orthorhombic Y2IrB10 (space group Pbam)
functional: r2SCAN
volume: 10.3 Å³ per atom

monoclinic Ca3AuAl3 (space group C2/m)
functional: r2SCAN
energy width ΔE of the hyperbolic window: 0.00 eV
average interband ε₂ between 800 and 2500 nm: 31

monoclinic SrCuGaF6 (space group C2)
functional: r2SCAN shifted to the HSE06 gap
E_onset (direct absorption, α = 1/μm): 3.29 eV
calculated absorption edge offset above E_g: 0.31 eV
E_onset (direct absorption, α = 10/μm): 7.04 eV
direct optical absorption coefficient α at λ = 589 nm: 0.00 per μm
maximum theoretical PV efficiency for a 0.5-micrometer-thick absorber (direct absorption only): 2.1 %

trigonal CaTi(PO4)2 (space group P-3m1)
functional: HSE06
calculated minimum direct energy gap: 3.92 eV
calculated electronic band gap E_g with SOC included: 3.74 eV

monoclinic ordered K0.5Na0.5LaBr4 (space group P2/m)
functional: r2SCAN with spin–orbit coupling
spin-splitting energy ΔE (VB): 0.00 meV
coefficient α of the SOC-induced valence-band spin splitting: 0.00 eV Å
spin-splitting energy ΔE (CB): 0.00 meV
conduction band spin splitting parameter α_c: 0.00 eV Å

tetragonal Sr2RuRh3Si4 (space group P-4m2)
functional: r2SCAN
Ru 4d orbital occupancy per atom: 7.7
Ru 4d-band center vs. E_F (occupied states): -2.53 eV
Rh 4d orbital occupancy per atom: 8.5
Rh 4d-band center vs. E_F (occupied states): -3.28 eV
Si 3p orbital occupancy per atom: 2.9
Si 3p-band center vs. E_F (occupied states): -3.45 eV

hexagonal Y10Ga3Te3 (space group P-62m)
functional: r2SCAN
maximum ρλ over the transport axes: 45.2 ×10⁻¹⁶ Ω m²

orthorhombic TiVCr (space group Cmcm)
functional: r2SCAN
net magnetic moment μ: 0.00 μB per atom

tetragonal Nb4AlB (space group P4/mcc)
functional: r2SCAN
Nb 4d partial density of states at the Fermi level per eV per Nb atom: 0.68
Al 3p partial density of states at the Fermi level per eV per Al atom: 0.13
B 2p partial density of states at the Fermi level per eV per B atom: 0.14

Ni8Ir (space group I4/mmm)
functional: r2SCAN
absorptive part of the interband relative permittivity at 0.5 eV: 126
absorptive part of the interband relative permittivity at 0.75 eV: 61
absorptive part of the interband relative permittivity at 1 eV: 43
absorptive part of the interband relative permittivity at 1.25 eV: 43
absorptive part of the interband relative permittivity at 1.5 eV: 34
absorptive part of the interband relative permittivity at 2 eV: 24

triclinic Gd2Zn(SO4)2(TeO3)2 (space group P-1)
functional: HSE06
calculated minimum direct energy gap: 5.93 eV
calculated electronic band gap E_g with SOC included: 5.64 eV

monoclinic Ag2Au2Zn7 (space group C2/m)
functional: r2SCAN
energy width ΔE of the hyperbolic window: 0.00 eV
average interband ε₂ between 800 and 2500 nm: 36

orthorhombic Y2GaSe (space group Cmcm)
functional: r2SCAN
Y 4d orbital occupancy per atom: 2.0
Y 4d-band center vs. E_F (occupied states): -2.55 eV
Ga 4s orbital occupancy per atom: 1.1
Ga 4s-band center vs. E_F (occupied states): -6.22 eV
Ga 4p orbital occupancy per atom: 2.4
Ga 4p-band center vs. E_F (occupied states): -1.87 eV

tetragonal Ni7AlSn2As2 (space group I4/mmm)
functional: r2SCAN
formation energy per atom: -0.26 eV atom⁻¹

Ca5YAu6 (space group Immm)
functional: r2SCAN
elastic stiffness constant C11: 95.4 GPa
elastic stiffness constant C12: 44.0 GPa
elastic stiffness constant C13: 41.9 GPa
elastic stiffness constant C22: 92.7 GPa
elastic stiffness constant C23: 45.0 GPa
elastic stiffness constant C33: 93.2 GPa

orthorhombic Y4AgTe3 (space group Cmmm)
functional: r2SCAN+rVV10
compression modulus: 63 GPa

orthorhombic Fr4ZnBi2 (space group C2221)
functional: r2SCAN+rVV10
minimum Zn–Bi interatomic distance: 2.56 Å
minimum Fr–Bi interatomic distance: 3.88 Å
minimum Fr–Zn interatomic distance: 3.89 Å

Mg2TiRh4Ga (space group P4/mmm)
functional: r2SCAN
EFG V_zz (Ga): 0.42 ×10²¹ V/m²
η_Q(Ga): 0.00
unsigned quadrupole coupling constant (QCC) of Ga: 1.72 MHz
highest zero-field quadrupole resonance frequency of the Ga nuclei: 0.862 MHz

orthorhombic KCeAgS3 (space group Cmcm)
functional: HSE06
calculated energy gap: 1.93 eV

hexagonal Ni2ZrSi (space group P63/mmc)
functional: r2SCAN
volume magnetization μ_0M: 0.052 T
spin polarization ratio at the Fermi level: 38 %

trigonal Sr2LaSe3 (space group P-3m1)
functional: r2SCAN+rVV10
average QTAIM atomic volume of Sr: 19.3 Å^3
average QTAIM atomic volume of La: 23.9 Å^3
average QTAIM atomic volume of Se: 38.0 Å^3

monoclinic HgCd2O2Cl2 (space group C2/m)
functional: r2SCAN
VB1–VB2 splitting: 0.15 eV

tetragonal SrCuZnGe2 (space group I-4m2)
functional: r2SCAN
average QTAIM atomic volume of Sr: 18.2 Å^3
average QTAIM atomic volume of Cu: 16.1 Å^3
average QTAIM atomic volume of Zn: 15.7 Å^3
average QTAIM atomic volume of Ge: 22.9 Å^3

triclinic CrTi5(PO4)6 (space group P1)
functional: r2SCAN+U
O 2p orbital occupancy per atom: 5.0
centroid of the occupied O 2p PDOS (E_VBM = 0): -5.59 eV

Ba2MnZrS5 (space group Cmc21)
functional: r2SCAN+rVV10
average QTAIM atomic volume of Ba: 25.6 Å^3
average QTAIM atomic volume of Mn: 13.5 Å^3
average QTAIM atomic volume of Zr: 12.9 Å^3
average QTAIM atomic volume of S: 29.5 Å^3

huebnerite MnWO4
functional: r2SCAN+U
average QTAIM atomic volume of Mn: 9.7 Å^3
average QTAIM atomic volume of W: 8.9 Å^3
average QTAIM atomic volume of O: 12.7 Å^3

Pt4GaGe (space group P4/mmm)
functional: r2SCAN
maximum ρλ over the transport axes: 18.0 ×10⁻¹⁶ Ω m²

tetragonal RbNa2AsS4 (space group I-42m)
functional: r2SCAN+rVV10 shifted to the HSE06 gap
refractive index at 589 nm (E ⊥ c): 2.04
refractive index for 589 nm light polarised parallel to the c-axis: 2.01

tetragonal CrNi5Zn4 (space group P4/mmm)
functional: r2SCAN
minimum Ni–Zn interatomic distance: 2.49 Å
minimum Cr–Ni interatomic distance: 2.54 Å

tetragonal Sr2Cu3ZnGe4 (space group P-4m2)
functional: r2SCAN
absorptive part of the interband relative permittivity at 0.5 eV: 66
absorptive part of the interband relative permittivity at 0.75 eV: 32
absorptive part of the interband relative permittivity at 1 eV: 22
absorptive part of the interband relative permittivity at 1.25 eV: 18
absorptive part of the interband relative permittivity at 1.5 eV: 13
absorptive part of the interband relative permittivity at 2 eV: 6.6

rhombohedral Pt2AgB (space group R-3m)
functional: r2SCAN
Pt 5d orbital occupancy per atom: 8.9
Pt 5d-band center vs. E_F (occupied states): -3.62 eV
Ag 4d orbital occupancy per atom: 9.8
Ag 4d-band center vs. E_F (occupied states): -4.21 eV
B 2p orbital occupancy per atom: 2.5
B 2p-band center vs. E_F (occupied states): -5.67 eV

triclinic C8H18BrNO2SZn (space group P-1)
functional: r2SCAN+rVV10
N 2p orbital occupancy per atom: 3.4
centroid of the occupied N 2p PDOS (E_VBM = 0): -4.97 eV
H 1s orbital occupancy per atom: 0.7
centroid of the occupied H 1s PDOS (E_VBM = 0): -5.19 eV
Zn 3d orbital occupancy per atom: 10
centroid of the occupied Zn 3d PDOS (E_VBM = 0): -4.81 eV